{"compound": "Sc2O2S", "space_group": "P63/mmc", "system": "sulfur vacancy defect", "method": "r²SCAN with HSE06 band edges", "remark": "further charges may be stable", "transition level above valence band (+2/+1) [eV]": 1.67, "transition level below conduction band (+2/+1) [eV]": 1.52, "transition level above valence band (+1/0) [eV]": 2.25, "transition level below conduction band (+1/0) [eV]": 0.93}
{"compound": "AlYTeO6", "space_group": "P-31c", "system": "oxygen vacancy defect", "method": "HSE06 hybrid DFT", "remark": "further charges may be stable", "transition level above valence band (+2/+1) [eV]": 2.24, "transition level below conduction band (+2/+1) [eV]": 3.39, "transition level above valence band (+1/0) [eV]": 2.37, "transition level below conduction band (+1/0) [eV]": 3.27}
{"compound": "ZrBaN2", "space_group": "P4/nmm", "system": "vanadium replacing zirconium", "method": "r²SCAN with HSE06 band edges", "remark": "further charges may be stable", "transition level above valence band (+1/0) [eV]": 1.52, "transition level below conduction band (+1/0) [eV]": 0.55}
{"compound": "KMgP3O9", "space_group": "P-6c2", "system": "interstitial K", "method": "DD-RSH-CAM", "remark": "further charges may be stable", "transition level above valence band (+1/0) [eV]": 8.43, "transition level below conduction band (+1/0) [eV]": 1.70}
{"compound": "Ca2Ge3O8", "space_group": "C2/m", "system": "lithium replacing calcium", "method": "DD-RSH-CAM", "transition level above valence band (+1/0) [eV]": 2.02, "transition level below conduction band (+1/0) [eV]": 4.85, "transition level above valence band (0/-1) [eV]": 2.26, "transition level below conduction band (0/-1) [eV]": 4.60}
{"compound": "low-temperature Ag7PS6 argyrodite", "system": "fluorine replacing sulfur, on the 12b lattice site at 0.11, 0.62, 0.12", "method": "DD-RSH-CAM", "transition level above valence band (+1/-1) [eV]": 1.86, "transition level below conduction band (+1/-1) [eV]": 0.42}
{"compound": "Ga3O3(PO4)", "space_group": "R3m", "system": "O vacancy, site 9b at 0.23 0.77 0.2", "method": "HSE06 hybrid DFT", "remark": "further charges may be stable", "transition level above valence band (+2/0) [eV]": 3.28, "transition level below conduction band (+2/0) [eV]": 2.15}
{"compound": "scheelite NbLuO4", "space_group": "I41/a", "system": "magnesium replacing lutetium", "method": "HSE06 hybrid DFT", "transition level above valence band (+1/-1) [eV]": 1.18, "transition level below conduction band (+1/-1) [eV]": 4.17}
{"compound": "MgSiAsP", "space_group": "I212121", "system": "silicon vacancy defect", "method": "r²SCAN with HSE06 band edges", "remark": "further charges may be stable", "transition level above valence band (+2/+1) [eV]": 0.68, "transition level below conduction band (+2/+1) [eV]": 1.21, "transition level above valence band (+1/0) [eV]": 0.73, "transition level below conduction band (+1/0) [eV]": 1.16, "transition level above valence band (0/-2) [eV]": 1.79, "transition level below conduction band (0/-2) [eV]": 0.10}
{"compound": "cubic Sc2O3", "system": "zirconium replacing scandium, Wyckoff position 8a (0, 0, 0)", "method": "r²SCAN with HSE06 band edges", "transition level above valence band (+1/0) [eV]": 4.91, "transition level below conduction band (+1/0) [eV]": 0.78}
{"compound": "stannite-type SnHgCu2S4", "system": "mercury-on-copper antisite defect", "method": "r²SCAN with HSE06 band edges", "transition level above valence band (+1/0) [eV]": 0.69, "transition level below conduction band (+1/0) [eV]": 0.00}
{"compound": "ordered InAs0.75P0.25", "space_group": "Pmm2", "system": "carbon replacing phosphorus", "method": "r²SCAN+rVV10 with HSE06 band edges", "transition level above valence band (0/-1) [eV]": 0.02, "transition level below conduction band (0/-1) [eV]": 0.62}
{"compound": "Ga3Sr3SbSi2O14", "space_group": "P321", "system": "tin replacing gallium", "method": "DD-RSH-CAM", "transition level above valence band (+1/-1) [eV]": 6.31, "transition level below conduction band (+1/-1) [eV]": 1.28}
{"compound": "Pb5Zr4TiO15", "space_group": "Cm", "system": "O vacancy, site 4b at 0.16 0.24 0.12", "method": "r²SCAN with HSE06 band edges", "remark": "further charges may be stable", "transition level above valence band (+2/0) [eV]": 3.00, "transition level below conduction band (+2/0) [eV]": 0.99}
{"compound": "double perovskite NbDySr2O6", "system": "dysprosium-on-niobium antisite defect", "method": "r²SCAN with HSE06 band edges", "remark": "further charges may be stable; 4f levels left out", "transition level above valence band (0/-1) [eV]": 1.19, "transition level below conduction band (0/-1) [eV]": 3.68, "transition level above valence band (-1/-2) [eV]": 1.30, "transition level below conduction band (-1/-2) [eV]": 3.57}
{"compound": "CuLiCO3", "space_group": "P21/c", "system": "magnesium replacing lithium", "method": "HSE06 hybrid DFT", "transition level above valence band (+1/-1) [eV]": 2.35, "transition level below conduction band (+1/-1) [eV]": 1.21}
{"compound": "Si", "system": "pair made of substitutional antimony and substitutional antimony", "method": "r2SCAN meta-GGA", "transition level above valence band (+2/+1) [eV]": 0.56}
{"compound": "RhSr2SbO6", "space_group": "P21/c", "system": "oxygen vacancy defect, 4e Wyckoff site, (x, y, z) = (0.25, 0.72, 0.46)", "method": "DD-RSH-CAM", "transition level above valence band (+1/0) [eV]": 1.08, "transition level below conduction band (+1/0) [eV]": 1.91, "transition level above valence band (0/-1) [eV]": 2.05, "transition level below conduction band (0/-1) [eV]": 0.94}
{"compound": "C13H20N2O", "space_group": "P-1", "system": "fluorine replacing oxygen", "method": "r²SCAN+rVV10 with HSE06 band edges", "transition level above valence band (+1/0) [eV]": 1.77, "transition level below conduction band (+1/0) [eV]": 3.52, "transition level above valence band (0/-1) [eV]": 3.44, "transition level below conduction band (0/-1) [eV]": 1.84}
{"compound": "hexagonal BN", "system": "pair made of a nitrogen-on-boron antisite defect and a boron vacancy defect", "method": "PBE0", "remark": "the host may rearrange around N_B–v_B(-3); N_B–v_B(-3) may not be converged", "transition level above valence band (-2/-3) [eV]": 5.22}
{"compound": "CdMg5S6", "space_group": "C2/m", "system": "cadmium-on-sulfur antisite defect, 4i site at (0.24, 0, 0.76)", "method": "DD-RSH-CAM", "remark": "further charges may be stable", "transition level above valence band (-1/-2) [eV]": 3.60, "transition level below conduction band (-1/-2) [eV]": 0.09}
{"compound": "beta-Si3N4", "space_group": "P63/m", "system": "P on Si's site next to interstitial O", "method": "r2SCAN meta-GGA", "remark": "the host may rearrange around P_Si–O_i(-3)", "transition level above valence band (-1/-3) [eV]": 4.25}
{"compound": "Ti2RbBr9", "space_group": "P2/c", "system": "rubidium vacancy defect", "method": "r²SCAN+rVV10 with HSE06 band edges", "remark": "further charges may be stable", "transition level above valence band (0/-1) [eV]": 0.77, "transition level below conduction band (0/-1) [eV]": 1.93}
{"compound": "ordered Hf0.5Zr0.5O2", "space_group": "Pc", "system": "pair made of aluminum replacing hafnium and strontium replacing hafnium, alloy in an ordered configuration", "method": "r2SCAN meta-GGA", "remark": "the host may rearrange around Al_Hf–Sr_Hf(0); the host may rearrange around Al_Hf–Sr_Hf(-1)", "transition level above valence band (0/-1) [eV]": 0.15}